Calculated properties

| compound | symmetry | functional | remark | result |
|---|---|---|---|---|
| I-42d MgGeP2(001) on I4/mmm Sr2TiO4(001), fit 2 | - | r2SCAN+rVV10 with HSE06 band edges | - | valence band lineup (MgGeP2 measured from Sr2TiO4) 3.40 eV; conduction band lineup (MgGeP2 measured from Sr2TiO4) 1.95 eV |
| Zn(0001) deposited on MgTe2O5(010) | - | r2SCAN+rVV10 | - | minimum distance across the interface d_min 2.21 angstrom; dipole potential step across the interface 0.480 eV |
| AlTaO4(001) deposited on GeS(100) | - | r2SCAN+rVV10 | - | work of separation (WoS) 0.334 J m-2; minimum distance across the interface d_min 2.94 angstrom; dipole potential step across the interface -0.137 eV |
| P21/c LaVO4(010) on Fd-3m Ge(110) | - | r2SCAN+rVV10 with HSE06 band edges | - | valence band lineup (LaVO4 measured from Ge) -4.63 eV; conduction band lineup (LaVO4 measured from Ge) -0.180 eV |
| Fm-3m Ag(100) on Pa-3 RuTe2(100) | - | r2SCAN+rVV10 | this method failed a lab check: work of separation | work of separation (WoS) 1.21 J m-2 |
| HfNBr/PtSe2 heterobilayer | - | r2SCAN+rVV10 | - | binding energy per unit area 13.6 meV Å⁻²; interlayer distance 3.55 angstrom; interlayer dipole step -0.109 eV |
| InP(111)B/hexagonal CdSe(10-10) heterojunction | - | r2SCAN+rVV10 with HSE06 band edges | - | valence band lineup (InP measured from CdSe) 0.551 eV; conduction band lineup (InP measured from CdSe) 0.476 eV |
| TmNiSb(100)/BaSnO3(100) heterojunction | - | r2SCAN+rVV10 with HSE06 band edges | 4f levels left out | valence band lineup (TmNiSb measured from BaSnO3) 3.37 eV; conduction band lineup (TmNiSb measured from BaSnO3) 1.17 eV |
| TiAl(001) deposited on Bi2MgO6(100), lattice match 3 | - | r2SCAN+rVV10 | - | minimum distance across the interface d_min 1.73 angstrom; dipole potential step across the interface -1.08 eV |
| Ca2Ge(100)/BP(110) heterojunction | - | r2SCAN+rVV10 with HSE06 band edges | - | valence band lineup (Ca2Ge measured from BP) 1.13 eV; conduction band lineup (Ca2Ge measured from BP) -0.123 eV |
| tetragonal MoO2(001) on a Sr4P2O(001) substrate | - | r2SCAN+rVV10 with HSE06 band edges | this method failed a lab check: a barrier's change between two metals on one substrate | n-type barrier height 0.344 eV; p-type barrier height 1.56 eV |
| K on Ge(111) | - | r2SCAN with HSE06 band edges | - | n-type barrier height 0.791 eV; p-type barrier height -0.139 eV |
| CsAuCl3(001)/tetragonal ZrO2(001) heterojunction | - | r2SCAN+rVV10 with HSE06 band edges | - | valence band lineup (CsAuCl3 measured from ZrO2) 2.56 eV; conduction band lineup (CsAuCl3 measured from ZrO2) -2.30 eV |
| RuAl(100) deposited on NiO(100) | - | r2SCAN+rVV10 | this method failed a lab check: work of separation | work of separation (WoS) 3.63 J m-2 |
| Fm-3m Cu(110) on Pbcn Rh2S3(010) | - | r2SCAN+rVV10 | this method failed a lab check: work of separation | work of separation (WoS) 2.38 J m-2 |
| WN(0001) on an AlGa3N4(010) [wurtzite (11-20)] substrate | - | r2SCAN+rVV10 with HSE06 band edges | this method failed a lab check: a barrier's change between two metals on one substrate | n-type barrier height 0.375 eV; p-type barrier height 3.36 eV |
| MgAg(111) deposited on LaOF(101) | - | r2SCAN+rVV10 | this method failed a lab check: work of separation | work of separation (WoS) 0.903 J m-2 |
| Hf2TiN2 | C2/m | r2SCAN | - | density 11.04 g cm⁻³; energy above the convex hull of competing phases 28 meV/atom; cohesive energy per atom 7.01 eV/atom; density of states at the Fermi energy 0.37 per eV per atom |
| In2AlN3 | Cmc2_1 | r2SCAN+rVV10 | - | density 6.12 g cm⁻³; energy above the convex hull of competing phases 8 meV/atom; cohesive energy per atom 4.56 eV/atom |
| ZrB2(0001) on a ZnSe(111)A substrate, lattice match 3 | - | r2SCAN+rVV10 with HSE06 band edges | this method failed a lab check: a barrier's change between two metals on one substrate | n-type barrier height 0.299 eV; p-type barrier height 2.04 eV |
| Ni3S2(21-31) on a SrZrN2(10-14) substrate | - | r2SCAN+rVV10 with HSE06 band edges | this method failed a lab check: a barrier's change between two metals on one substrate | n-type barrier height 0.869 eV; p-type barrier height 0.278 eV |
| Rb2O(100)/Cu2ZnSnS4(100) heterojunction | - | r2SCAN+rVV10 with HSE06 band edges | - | valence band lineup (Rb2O measured from Cu2ZnSnS4) 0.00401 eV; conduction band lineup (Rb2O measured from Cu2ZnSnS4) 1.42 eV |
| I41/a SrWO4(101) on R-3c Al2O3(01-12) | - | r2SCAN+rVV10 with HSE06 band edges | - | valence band lineup (SrWO4 measured from Al2O3) -0.588 eV; conduction band lineup (SrWO4 measured from Al2O3) -2.84 eV |
| Nb5Se4(110) deposited on cubic ZrO2(111), lattice match 3 | - | r2SCAN+rVV10 | - | minimum distance across the interface d_min 2.21 angstrom; dipole potential step across the interface 0.116 eV |
| P6/mmm LaGa2(0001) on Pnma BeAl2O4(100) | - | r2SCAN+rVV10 | this method failed a lab check: work of separation | work of separation (WoS) 2.02 J m-2 |
| CuIn3Sb2Te2 | P-4m2 | HSE06 with spin-orbit coupling | - | HSE06 k-linear spin-splitting coefficient at the CBM 0.22 eV Å; Rashba contribution to the spin texture at the conduction band edge (HSE06) 0.00 %; single-axis share of the spin texture at the conduction band minimum in HSE06 50 %; HSE06 overall share of conduction-band-edge spins along a single axis 50 %; valley splitting energy at the top of the valence band with the HSE06 hybrid functional 0.000 meV; Eg^dir − Eg (HSE06+SOC) 0.00 eV |
| Ba(110) on LaScO3(100) (orthorhombic perovskite structure) | - | r2SCAN+rVV10 with HSE06 band edges | - | n-type barrier height 1.27 eV |
| CsN3(112)/SnS2(0001) heterojunction | - | r2SCAN+rVV10 with HSE06 band edges | - | valence band lineup (CsN3 measured from SnS2) 1.31 eV; conduction band lineup (CsN3 measured from SnS2) 4.43 eV |
| Xe(100) deposited on BaSnO3(100) | - | r2SCAN+rVV10 | - | work of separation (WoS) 0.238 J m-2; minimum distance across the interface d_min 3.80 angstrom; dipole potential step across the interface 0.115 eV |
| ScOBr/SnSe heterobilayer | - | r2SCAN+rVV10 | - | binding energy per unit area 12.6 meV Å⁻²; interlayer distance 3.49 angstrom; interlayer dipole step -0.0935 eV |
| hexagonal CuAlO2(10-10)/BaSnO3(100) heterojunction | - | r2SCAN+rVV10 with HSE06 band edges | - | valence band lineup (CuAlO2 measured from BaSnO3) 2.18 eV; conduction band lineup (CuAlO2 measured from BaSnO3) 3.10 eV |
| Ag(111) deposited on K3Sb(0001) | - | r2SCAN+rVV10 | this method failed a lab check: work of separation | work of separation (WoS) 0.618 J m-2 |